First-principles data

cubic Ba3BiI3 (space group Pm-3m) by r2SCAN+rVV10 -> V/N 49.3 Å3/atom
tetragonal ScMn2Al4 (space group I4/mmm) by DFT-r2SCAN -> magnitude of e²qQ/h at the Mn site 56.0 MHz, highest Mn NQR frequency 16.8 MHz, EFG Vzz (Al) -1.72 ×10²¹ V/m², EFG asymmetry parameter η at the Al site 0.16, magnitude of e²qQ/h at the Al site 6.11 MHz, highest Al NQR frequency 1.82 MHz
orthorhombic Tb2Ir3Ge5 (space group Ibam) by DFT-r2SCAN -> elastic stiffness C44 74.4 GPa, elastic stiffness C55 39.7 GPa, elastic stiffness C66 72.9 GPa
rhombohedral Sc4Ru3Al (space group R-3m) by DFT-r2SCAN -> ωp 3.64 eV, root mean square (RMS) electron velocity on the Fermi surface 4.17 ×10⁵ m/s, ρλ 16.2 ×10⁻¹⁶ Ω m², minimum unscreened plasma frequency 3.57 eV, maximum Drude plasma frequency 3.68 eV, resistivity × MFP along the best axis 16.1 ×10⁻¹⁶ Ω m²
monoclinic ScBr3 (space group C2/m) by r2SCAN+rVV10 -> average electron effective mass 1.90 m_0
hexagonal TiNbAl (space group P63/mmc) by DFT-r2SCAN -> hyperbolic bandwidth 0.00 eV, mean imaginary part of the interband dielectric function from 800 to 2500 nm 42
monoclinic La6Rh3Au (space group P21/m) by DFT-r2SCAN -> number of electrons in occupied 5d states per Au atom 9.6, band center ε_5d − EF of occupied Au states -4.96 eV
monoclinic ordered LiInTe0.5Se1.5 (space group C2) by r2SCAN+rVV10 shifted to the HSE06 gap -> calculated absorption edge offset above Eg 0.10 eV, optical absorption edge at 10 μm⁻¹ (direct transitions only) 3.20 eV, α at 589 nm (direct transitions only) 0.00 per μm, maximum theoretical PV efficiency for a 0.5-micrometer-thick absorber (direct absorption only) 12.4 %